Computed values

gaseous ReCl5, name: rhenium pentachloride by G0W0@ωB97X-D3(BJ)//ωB97X-D3(BJ) (remark: not checked against measurements) → binding energy of occupied level 1 counted down from the HOMO, degenerate levels counted once 9.7 eV, binding energy of occupied level 2 counted down from the HOMO, degenerate levels counted once 11.0 eV, binding energy of occupied level 3 counted down from the HOMO, degenerate levels counted once 11.3 eV, binding energy of occupied level 4 counted down from the HOMO, degenerate levels counted once 11.6 eV, binding energy of occupied level 5 counted down from the HOMO, degenerate levels counted once 11.7 eV, binding energy of occupied level 6 counted down from the HOMO, degenerate levels counted once 12.6 eV
gaseous SiMe(OMe)2, name: dimethoxo(methyl)silicon by G0W0@ωB97X-D3(BJ)//ωB97X-D3(BJ) (remark: not checked against measurements) → binding energy of occupied level 1 counted down from the HOMO, degenerate levels counted once 7.7 eV, binding energy of occupied level 2 counted down from the HOMO, degenerate levels counted once 10.7 eV, binding energy of occupied level 3 counted down from the HOMO, degenerate levels counted once 11.4 eV, binding energy of occupied level 4 counted down from the HOMO, degenerate levels counted once 11.5 eV, binding energy of occupied level 5 counted down from the HOMO, degenerate levels counted once 11.7 eV, binding energy of occupied level 6 counted down from the HOMO, degenerate levels counted once 11.7 eV
gaseous MoCl5(NHtBu), name: (tert-butylamido)pentachloromolybdenum by G0W0@ωB97X-D3(BJ)//ωB97X-D3(BJ) (remark: not checked against measurements) → binding energy of occupied level 1 counted down from the HOMO, degenerate levels counted once 10.2 eV, binding energy of occupied level 2 counted down from the HOMO, degenerate levels counted once 10.5 eV, binding energy of occupied level 3 counted down from the HOMO, degenerate levels counted once 10.7 eV, binding energy of occupied level 4 counted down from the HOMO, degenerate levels counted once 11.1 eV, binding energy of occupied level 5 counted down from the HOMO, degenerate levels counted once 11.5 eV, binding energy of occupied level 6 counted down from the HOMO, degenerate levels counted once 12.1 eV
gaseous Ta(NtBu)Br, name: bromo(tert-butylimido)tantalum by G0W0@ωB97X-D3(BJ)//ωB97X-D3(BJ) (remark: not checked against measurements; a ground state's spin is unsure; spin-contaminated) → binding energy of occupied level 1 counted down from the HOMO, degenerate levels counted once 7.3 eV, binding energy of occupied level 2 counted down from the HOMO, degenerate levels counted once 9.8 eV, binding energy of occupied level 3 counted down from the HOMO, degenerate levels counted once 11.1 eV, binding energy of occupied level 4 counted down from the HOMO, degenerate levels counted once 12.2 eV, binding energy of occupied level 5 counted down from the HOMO, degenerate levels counted once 12.3 eV, binding energy of occupied level 6 counted down from the HOMO, degenerate levels counted once 12.8 eV
gaseous IrCp(PMe3), name: (cyclopentadienyl)(trimethylphosphine)iridium by G0W0@ωB97X-D3(BJ)//ωB97X-D3(BJ) (remark: not checked against measurements) → binding energy of occupied level 1 counted down from the HOMO, degenerate levels counted once 6.1 eV, binding energy of occupied level 2 counted down from the HOMO, degenerate levels counted once 6.2 eV, binding energy of occupied level 3 counted down from the HOMO, degenerate levels counted once 6.8 eV, binding energy of occupied level 4 counted down from the HOMO, degenerate levels counted once 7.0 eV, binding energy of occupied level 5 counted down from the HOMO, degenerate levels counted once 7.5 eV, binding energy of occupied level 6 counted down from the HOMO, degenerate levels counted once 7.8 eV
gaseous ZrMeF, name: fluoro(methyl)zirconium by G0W0@ωB97X-D3(BJ)//ωB97X-D3(BJ) (remark: not checked against measurements; a ground state's spin is unsure) → binding energy of occupied level 1 counted down from the HOMO, degenerate levels counted once 6.9 eV, binding energy of occupied level 2 counted down from the HOMO, degenerate levels counted once 7.0 eV, binding energy of occupied level 3 counted down from the HOMO, degenerate levels counted once 9.8 eV, binding energy of occupied level 4 counted down from the HOMO, degenerate levels counted once 13.7 eV, binding energy of occupied level 5 counted down from the HOMO, degenerate levels counted once 13.7 eV, binding energy of occupied level 6 counted down from the HOMO, degenerate levels counted once 14.4 eV
gaseous TiF4(SMe2), name: (dimethyl sulfide)tetrafluorotitanium by G0W0@ωB97X-D3(BJ)//ωB97X-D3(BJ) (remark: not checked against measurements) → binding energy of occupied level 1 counted down from the HOMO, degenerate levels counted once 10.3 eV, binding energy of occupied level 2 counted down from the HOMO, degenerate levels counted once 12.4 eV, binding energy of occupied level 3 counted down from the HOMO, degenerate levels counted once 13.8 eV, binding energy of occupied level 4 counted down from the HOMO, degenerate levels counted once 14.2 eV, binding energy of occupied level 5 counted down from the HOMO, degenerate levels counted once 14.6 eV, binding energy of occupied level 6 counted down from the HOMO, degenerate levels counted once 14.9 eV
gaseous Ir(CO)(CNMe), name: carbonyl(methyl isocyanide)iridium by G0W0@ωB97X-D3(BJ)//ωB97X-D3(BJ) (remark: not checked against measurements) → binding energy of occupied level 1 counted down from the HOMO, degenerate levels counted once 7.1 eV, binding energy of occupied level 2 counted down from the HOMO, degenerate levels counted once 7.6 eV, binding energy of occupied level 3 counted down from the HOMO, degenerate levels counted once 7.9 eV, binding energy of occupied level 4 counted down from the HOMO, degenerate levels counted once 8.0 eV, binding energy of occupied level 5 counted down from the HOMO, degenerate levels counted once 8.2 eV, binding energy of occupied level 6 counted down from the HOMO, degenerate levels counted once 8.7 eV
gaseous ZrCpCl, name: chloro(cyclopentadienyl)zirconium by G0W0@ωB97X-D3(BJ)//ωB97X-D3(BJ) (remark: not checked against measurements) → binding energy of occupied level 1 counted down from the HOMO, degenerate levels counted once 6.4 eV, binding energy of occupied level 2 counted down from the HOMO, degenerate levels counted once 6.8 eV, binding energy of occupied level 3 counted down from the HOMO, degenerate levels counted once 9.6 eV, binding energy of occupied level 4 counted down from the HOMO, degenerate levels counted once 11.1 eV, binding energy of occupied level 5 counted down from the HOMO, degenerate levels counted once 11.6 eV, binding energy of occupied level 6 counted down from the HOMO, degenerate levels counted once 13.6 eV
gaseous GaH(NH3), name: amminehydridogallium by G0W0@ωB97X-D3(BJ)//ωB97X-D3(BJ) → binding energy of occupied level 1 counted down from the HOMO, degenerate levels counted once 7.3 eV
gaseous YCl2(OMe), name: dichloro(methoxo)yttrium by G0W0@ωB97X-D3(BJ)//ωB97X-D3(BJ) (remark: not checked against measurements) → binding energy of occupied level 1 counted down from the HOMO, degenerate levels counted once 10.9 eV, binding energy of occupied level 2 counted down from the HOMO, degenerate levels counted once 11.1 eV, binding energy of occupied level 3 counted down from the HOMO, degenerate levels counted once 11.4 eV, binding energy of occupied level 4 counted down from the HOMO, degenerate levels counted once 11.5 eV, binding energy of occupied level 5 counted down from the HOMO, degenerate levels counted once 12.0 eV, binding energy of occupied level 6 counted down from the HOMO, degenerate levels counted once 12.3 eV
gaseous MoCl4I, name: tetrachloroiodomolybdenum by G0W0@ωB97X-D3(BJ)//ωB97X-D3(BJ) (remark: not checked against measurements) → binding energy of occupied level 1 counted down from the HOMO, degenerate levels counted once 9.3 eV, binding energy of occupied level 2 counted down from the HOMO, degenerate levels counted once 9.8 eV, binding energy of occupied level 3 counted down from the HOMO, degenerate levels counted once 10.0 eV, binding energy of occupied level 4 counted down from the HOMO, degenerate levels counted once 10.5 eV, binding energy of occupied level 5 counted down from the HOMO, degenerate levels counted once 11.1 eV, binding energy of occupied level 6 counted down from the HOMO, degenerate levels counted once 11.5 eV
gaseous NiCp(OH), name: (cyclopentadienyl)(hydroxo)nickel by G0W0@ωB97X-D3(BJ)//ωB97X-D3(BJ) (remark: not checked against measurements) → binding energy of occupied level 1 counted down from the HOMO, degenerate levels counted once 8.4 eV, binding energy of occupied level 2 counted down from the HOMO, degenerate levels counted once 9.5 eV, binding energy of occupied level 3 counted down from the HOMO, degenerate levels counted once 9.9 eV, binding energy of occupied level 4 counted down from the HOMO, degenerate levels counted once 10.1 eV, binding energy of occupied level 5 counted down from the HOMO, degenerate levels counted once 10.1 eV, binding energy of occupied level 6 counted down from the HOMO, degenerate levels counted once 10.6 eV
gaseous AlH(OMe), name: hydrido(methoxo)aluminium by G0W0@ωB97X-D3(BJ)//ωB97X-D3(BJ) (remark: not checked against measurements) → binding energy of occupied level 1 counted down from the HOMO, degenerate levels counted once 8.0 eV, binding energy of occupied level 2 counted down from the HOMO, degenerate levels counted once 11.1 eV, binding energy of occupied level 3 counted down from the HOMO, degenerate levels counted once 11.5 eV, binding energy of occupied level 4 counted down from the HOMO, degenerate levels counted once 12.1 eV, binding energy of occupied level 5 counted down from the HOMO, degenerate levels counted once 12.9 eV, binding energy of occupied level 6 counted down from the HOMO, degenerate levels counted once 15.5 eV
gaseous InF2Br, name: bromodifluoroindium by G0W0@ωB97X-D3(BJ)//ωB97X-D3(BJ) → binding energy of occupied level 1 counted down from the HOMO, degenerate levels counted once 11.8 eV
gaseous W(CO)5(PH3), name: pentacarbonyl(phosphine)tungsten by G0W0@ωB97X-D3(BJ)//ωB97X-D3(BJ) (remark: not checked against measurements) → binding energy of occupied level 1 counted down from the HOMO, degenerate levels counted once 7.8 eV, binding energy of occupied level 2 counted down from the HOMO, degenerate levels counted once 8.0 eV, binding energy of occupied level 3 counted down from the HOMO, degenerate levels counted once 11.8 eV, binding energy of occupied level 4 counted down from the HOMO, degenerate levels counted once 13.7 eV, binding energy of occupied level 5 counted down from the HOMO, degenerate levels counted once 14.6 eV, binding energy of occupied level 6 counted down from the HOMO, degenerate levels counted once 14.7 eV
gaseous W(C6H6)2, name: bis(benzene)tungsten by G0W0@ωB97X-D3(BJ)//ωB97X-D3(BJ) (remark: not checked against measurements) → binding energy of occupied level 1 counted down from the HOMO, degenerate levels counted once 4.9 eV, binding energy of occupied level 2 counted down from the HOMO, degenerate levels counted once 6.2 eV, binding energy of occupied level 3 counted down from the HOMO, degenerate levels counted once 9.7 eV, binding energy of occupied level 4 counted down from the HOMO, degenerate levels counted once 10.2 eV, binding energy of occupied level 5 counted down from the HOMO, degenerate levels counted once 11.9 eV, binding energy of occupied level 6 counted down from the HOMO, degenerate levels counted once 12.2 eV
gaseous TiCp(NMe2)3, name: (cyclopentadienyl)tris(dimethylamido)titanium by G0W0@ωB97X-D3(BJ)//ωB97X-D3(BJ) (remark: not checked against measurements) → binding energy of occupied level 1 counted down from the HOMO, degenerate levels counted once 7.3 eV, binding energy of occupied level 2 counted down from the HOMO, degenerate levels counted once 7.9 eV, binding energy of occupied level 3 counted down from the HOMO, degenerate levels counted once 8.1 eV, binding energy of occupied level 4 counted down from the HOMO, degenerate levels counted once 8.9 eV, binding energy of occupied level 5 counted down from the HOMO, degenerate levels counted once 10.6 eV, binding energy of occupied level 6 counted down from the HOMO, degenerate levels counted once 11.0 eV
gaseous IrCl(PF3)2, name: chlorobis(trifluorophosphine)iridium by G0W0@ωB97X-D3(BJ)//ωB97X-D3(BJ) (remark: not checked against measurements) → binding energy of occupied level 1 counted down from the HOMO, degenerate levels counted once 9.2 eV, binding energy of occupied level 2 counted down from the HOMO, degenerate levels counted once 9.9 eV, binding energy of occupied level 3 counted down from the HOMO, degenerate levels counted once 10.4 eV, binding energy of occupied level 4 counted down from the HOMO, degenerate levels counted once 11.0 eV, binding energy of occupied level 5 counted down from the HOMO, degenerate levels counted once 11.6 eV, binding energy of occupied level 6 counted down from the HOMO, degenerate levels counted once 12.2 eV
gaseous Pt(CO)2(NH3), name: amminedicarbonylplatinum by G0W0@ωB97X-D3(BJ)//ωB97X-D3(BJ) (remark: not checked against measurements) → binding energy of occupied level 1 counted down from the HOMO, degenerate levels counted once 8.3 eV, binding energy of occupied level 2 counted down from the HOMO, degenerate levels counted once 8.7 eV, binding energy of occupied level 3 counted down from the HOMO, degenerate levels counted once 9.0 eV, binding energy of occupied level 4 counted down from the HOMO, degenerate levels counted once 9.7 eV, binding energy of occupied level 5 counted down from the HOMO, degenerate levels counted once 13.5 eV, binding energy of occupied level 6 counted down from the HOMO, degenerate levels counted once 14.8 eV
gaseous HfCl4(NCMe), name: (acetonitrile)tetrachlorohafnium by G0W0@ωB97X-D3(BJ)//ωB97X-D3(BJ) (remark: not checked against measurements) → binding energy of occupied level 1 counted down from the HOMO, degenerate levels counted once 11.0 eV, binding energy of occupied level 2 counted down from the HOMO, degenerate levels counted once 11.4 eV, binding energy of occupied level 3 counted down from the HOMO, degenerate levels counted once 11.4 eV, binding energy of occupied level 4 counted down from the HOMO, degenerate levels counted once 11.9 eV, binding energy of occupied level 5 counted down from the HOMO, degenerate levels counted once 12.2 eV, binding energy of occupied level 6 counted down from the HOMO, degenerate levels counted once 12.6 eV
gaseous GeF2, name: difluorogermylene by G0W0@ωB97X-D3(BJ)//ωB97X-D3(BJ) → binding energy of occupied level 1 counted down from the HOMO, degenerate levels counted once 11.9 eV, binding energy of occupied level 2 counted down from the HOMO, degenerate levels counted once 14.5 eV, binding energy of occupied level 3 counted down from the HOMO, degenerate levels counted once 15.4 eV, binding energy of occupied level 4 counted down from the HOMO, degenerate levels counted once 16.1 eV, binding energy of occupied level 5 counted down from the HOMO, degenerate levels counted once 18.9 eV
gaseous SiBr(NMe2)3, name: bromotris(dimethylamino)silane by G0W0@ωB97X-D3(BJ)//ωB97X-D3(BJ) → binding energy of occupied level 1 counted down from the HOMO, degenerate levels counted once 8.7 eV, binding energy of occupied level 2 counted down from the HOMO, degenerate levels counted once 10.3 eV, binding energy of occupied level 3 counted down from the HOMO, degenerate levels counted once 12.1 eV, binding energy of occupied level 4 counted down from the HOMO, degenerate levels counted once 12.5 eV, binding energy of occupied level 5 counted down from the HOMO, degenerate levels counted once 12.6 eV, binding energy of occupied level 6 counted down from the HOMO, degenerate levels counted once 13.2 eV
gaseous WO2Me2, name: dimethyldioxotungsten by G0W0@ωB97X-D3(BJ)//ωB97X-D3(BJ) (remark: not checked against measurements) → binding energy of occupied level 1 counted down from the HOMO, degenerate levels counted once 11.0 eV, binding energy of occupied level 2 counted down from the HOMO, degenerate levels counted once 11.2 eV, binding energy of occupied level 3 counted down from the HOMO, degenerate levels counted once 12.1 eV, binding energy of occupied level 4 counted down from the HOMO, degenerate levels counted once 12.5 eV, binding energy of occupied level 5 counted down from the HOMO, degenerate levels counted once 12.9 eV, binding energy of occupied level 6 counted down from the HOMO, degenerate levels counted once 13.4 eV